Formula, Space group, System, measured, Functional, Result
BaSrAsBr, "R3m, no. 160", -, -, DFT-PBEsol, "lowest ω_opt(Γ) (< 0 if imaginary) 57.83 cm-1; average electronic part of the relative permittivity 6.130; mean κ_lat (T = 300 K) 1.092 W m-1 K-1; κL perpendicular to c at 300 K 1.321 W m-1 K-1; κph ∥ c at 300 K 0.634 W m-1 K-1; isotopically pure lattice thermal conductivity κ_pure at 300 K, averaged over x, y and z 1.095 W m-1 K-1"
CoCu5, P4/mmm, "+2.25% uniaxial strain along [001], other dimensions held", -, PET-OMat-S (machine-learned potential), lowest ω_opt(Γ) (< 0 if imaginary) 79.45 cm-1
TiNi2Si2, I4/mmm, -, -, N12, lowest ω_opt(Γ) (< 0 if imaginary) 170.8 cm-1
Sr2AuP, "Fm-3m, no. 225", -, -, PET-OMat-S (machine-learned potential), "lowest ω_opt(Γ) (< 0 if imaginary) 70.32 cm-1; mean κ_lat (T = 300 K) 1.216 W m-1 K-1; isotopically pure lattice thermal conductivity κ_pure at 300 K, averaged over x, y and z 1.217 W m-1 K-1"
AlGeTe3, "P-31m, no. 162", -, -, rVV10, lowest ω_opt(Γ) (< 0 if imaginary) 52.56 cm-1
BaZnOPo, P63mc, -, -, PET-MAD-S 1.6 (machine-learned potential), lowest ω_opt(Γ) (< 0 if imaginary) 36.34 cm-1
V2Ru3Zn, "P4/mmm, no. 123", -1.6% uniaxial strain along [001], -, DFT-PBEsol, lowest ω_opt(Γ) (< 0 if imaginary) 121.7 cm-1
Sc2PtPd, "Fm-3m, no. 225", -, -, DFT-r2SCAN, lowest ω_opt(Γ) (< 0 if imaginary) 66.26 cm-1; λep 0.393; electronic mean free path ℓ at 300 K 6.985 nm
chalcopyrite CuGaS2, I-42d, -, -, HISS+SOC, lowest ω_opt(Γ) (< 0 if imaginary) 84.96 cm-1
Al3PAs2, "Imm2, no. 44", -1.5% biaxial strain in the (001) plane, -, DFT-PBEsol, "lowest ω_opt(Γ) (< 0 if imaginary) 88.40 cm-1; mean κ_lat (T = 300 K) 44.01 W m-1 K-1; isotopically pure lattice thermal conductivity κ_pure at 300 K, averaged over x, y and z 44.01 W m-1 K-1"
Au6LiAg, "Cmmm, no. 65", "+1.5% uniaxial strain along [010], other dimensions held", -, DFT-r2SCAN, lowest ω_opt(Γ) (< 0 if imaginary) 47.71 cm-1
chalcopyrite zinc silicon phosphide, -, -2% uniaxial strain along [110], "unstrained ZnSiP2 (I-42d): electronic permittivity = 9.68 (along c, 300 K, infrared reflectivity), refractive index = 3.31 (at 600 nm, in the basal plane, 300 K)", DFT-r2SCAN, lowest ω_opt(Γ) (< 0 if imaginary) 108.4 cm-1; average electronic part of the relative permittivity 9.518; orientationally averaged refractive index in the long-wavelength limit 3.085
Nb3As, Pm-3n, -, -, DFT-HSE06, lowest ω_opt(Γ) (< 0 if imaginary) 111.5 cm-1
CSi3, P-6m2, +2.25% biaxial strain in the (0001) plane, -, DFT-HSE06, lowest ω_opt(Γ) (< 0 if imaginary) 86.89 cm-1
TaAs2 (tantalum diarsenide), "P6_422, no. 181", -, -, DFT-HSE06, lowest ω_opt(Γ) (< 0 if imaginary) 60.26 cm-1
HfZr2MoN4, "P3m1, no. 156", -, -, PET-OMat-S (machine-learned potential), lowest ω_opt(Γ) (< 0 if imaginary) 86.02 cm-1
CaYIr2, "P4/mmm, no. 123", -, -, DFT-PBEsol, lowest ω_opt(Γ) (< 0 if imaginary) 99.54 cm-1
ordered W2.5Mo0.5Si, "P-4m2, no. 115", -, -, PET-MAD-S 1.6 (machine-learned potential), lowest ω_opt(Γ) (< 0 if imaginary) 115.9 cm-1
AgCuGa2O4, "P-6m2, no. 187", -3.6% biaxial strain in the (0001) plane, -, PET-OMat-S (machine-learned potential), lowest ω_opt(Γ) (< 0 if imaginary) 42.51 cm-1
Ga5NAs4, "I-4m2, no. 119", -, -, PET-MAD-S 1.6 (machine-learned potential), lowest ω_opt(Γ) (< 0 if imaginary) 65.44 cm-1
TiPtS2Se2, "P-3m1, no. 164", -, -, DFT (LDA), lowest ω_opt(Γ) (< 0 if imaginary) 47.14 cm-1
SrMgAu2Sn2, P-3m1, -, -, DFT-HSE06, lowest ω_opt(Γ) (< 0 if imaginary) 35.37 cm-1
HfTiPd2W2, "Imm2, no. 44", +2.25% uniaxial strain along [010], -, HSE12s, lowest ω_opt(Γ) (< 0 if imaginary) -41.17 cm-1
Ag3H2F, I4/mmm, -, -, SevenNet-0 (machine-learned potential), lowest ω_opt(Γ) (< 0 if imaginary) -419.4 cm-1
CaZnGa, "P6_3/mmc, no. 194", at 0.5 GPa, -, SevenNet-l3i5 (machine-learned potential), lowest ω_opt(Γ) (< 0 if imaginary) -29.01 cm-1
Pd2AuCu, "P4/mmm, no. 123", -, -, DFT-PBEsol, lowest ω_opt(Γ) (< 0 if imaginary) 92.36 cm-1; e-ph resistivity at 300 K (I ∥ ab) 2.903 μΩ·cm; phonon-limited electrical resistivity ρc at 300 K 3.385 μΩ·cm; λep 0.138; electronic mean free path ℓ at 300 K 35.38 nm
TaW2B6, "R-3m, no. 166", -, -, DFT-r2SCAN, lowest ω_opt(Γ) (< 0 if imaginary) 98.52 cm-1
NbVFe, Imma, on the lattice of NbMnFe, -, DFT-HSE06, lowest ω_opt(Γ) (< 0 if imaginary) 109.6 cm-1
CS2 (carbon disulfide), "Cmce, no. 64", at 6 GPa, -, rev-vdW-DF2, lowest ω_opt(Γ) (< 0 if imaginary) 84.80 cm-1
ordered Sn0.25Ge0.125Si0.625, "P3m1, no. 156", +1.6% biaxial strain in the (0001) plane, -, DFT-PBEsol, lowest ω_opt(Γ) (< 0 if imaginary) 45.15 cm-1
Ba5SrO2Se4, "C2/m, no. 12", -, -, DFT-PBEsol, lowest ω_opt(Γ) (< 0 if imaginary) 42.37 cm-1; average electronic part of the relative permittivity 5.299; orientationally averaged refractive index in the long-wavelength limit 2.302
AgNCO, "P2_1/m, no. 11", -, -, r²SCAN+D3(BJ), lowest ω_opt(Γ) (< 0 if imaginary) 31.04 cm-1